{"compound": "AlH₃Cl(a) → AlH₂Cl(a) + H(a) on NiAl(110)-Al/Ni", "method": "optB88-vdW//rev-vdW-DF2", "remark": "this method puts whole depositions too far uphill", "reaction energy at infinite separation of the adsorbed species [eV]": -0.09}
{"compound": "PH* dissociation to H* and P* on the Si-terminated NiSi₂(111) surface", "method": "RPBE//rev-vdW-DF2", "remark": "not checked against measurements", "reaction energy at infinite separation of the adsorbed species [eV]": -0.57}
{"compound": "amorphous oxide of In and Zn in the atomic ratio 2:1", "system": "In atom (bonded to 6 O; 3.35 Å from the defect) at interstitial H (charge -1; as H on metal; nearest metals Zn at 1.6 Å, Zn at 1.7 Å, In at 3.0 Å, Zn at 3.3 Å and In at 3.4 Å)", "method": "HSE06 on r2SCAN geometries", "remark": "such values missed their lab check, which had only other elements; a learned potential made the glass; usually not the lowest form at this charge", "¹¹⁵In nuclear quadrupole coupling constant (C_Q) [MHz]": 291}
{"compound": "wurtzite Ga₀.₇₅Sc₀.₂₅N with 8.33% Gd on the cation sublattice", "system": "stress-free, Ga₃₂Sc₁₂Gd₄N₄₈ SQS supercell, one configuration", "method": "r2SCAN+rVV10", "CN_eff(Ga)": 4.0, "average bond distance of Ga to its bonded neighbors [Å]": 1.963, "CN_eff(Gd)": 4.0, "average bond distance of Gd to its bonded neighbors [Å]": 2.239, "CN_eff(Sc)": 4.0, "average bond distance of Sc to its bonded neighbors [Å]": 2.086}
{"compound": "amorphous SiO₂ with 4.1 OH per 100 Å² of surface", "system": "tricarbonyl(2,3-dimethylbutadiene)ruthenium adsorbed on a full inhibitor layer of trimethoxy(propyl)silane (bound by Si(nPr)(OMe)3 + H* → SiC5H13O2* + CH4O; 2.8 per nm²), slab cell with a surface area of 1.45 nm²", "method": "r2SCAN+rVV10", "remark": "not checked against measurements; one patch of a glass that a learned potential made; the slab has a lower form", "non-dissociative adsorption energy (negative if bound) [eV]": -0.60}
{"compound": "InGaZnO₄", "space_group": "#10", "system": "substitutional Se on the O site, cation-ordered structure, O site coordinated by 2 Ga + 2 Zn, average distance 2.03 Å, total magnetic moment 1 μB for q = +1 and 0 μB for q = 0, metastable configuration for q = 0", "method": "HISS", "remark": "one charge is never the lowest (negative U); such values missed their lab check", "lattice relaxation energy in charge state +1, starting from the relaxed structure of charge state 0 [eV]": 0.82, "Huang–Rhys factor for lattice relaxation after the charge-state change 0 → +1, evaluated in charge state +1": 26, "effective phonon frequency ħΩ for charge state +1 in the +1/0 configuration coordinate diagram [meV]": 25, "lattice relaxation energy in charge state 0, starting from the relaxed structure of charge state +1 [eV]": 0.92, "Huang–Rhys factor for lattice relaxation after the charge-state change +1 → 0, evaluated in charge state 0": 29, "effective phonon frequency ħΩ for charge state 0 in the +1/0 configuration coordinate diagram [meV]": 26}
{"compound": "second intermediate in the aqueous cleavage of the Si-Si bond of SiH(OSiH3)2-SiH3 (a cluster model of silicon's native oxide) by OH⁻", "system": "3 further explicit waters, etchant at 1 mol/L, associative path; at this point: with the bond broken and a new group on the center", "method": "ωB97M-V/SMD//B3LYP-D4", "IAO partial charge of the central Si [e]": 1.68, "leaving-silicon IAO charge [e]": -0.31}
{"compound": "amorphous multicomponent oxide with In, Ga and Zn cations in a mole ratio of 3:1:1", "system": "In atom (bonded to 5 O; to 4 O without the defect; 2.62 Å from the defect) at an O vacancy (charge 0; the missing O was bonded to 2 In and 1 Zn; nearest metals In at 2.0 Å, Zn at 2.1 Å, In at 2.6 Å, In at 2.7 Å and Ga at 3.4 Å)", "method": "HSE06 on r2SCAN geometries", "remark": "such values missed their lab check, which had only other elements; a learned potential made the glass; it may ionize in a larger cell", "¹¹⁵In nuclear quadrupole coupling constant (C_Q) [MHz]": -218}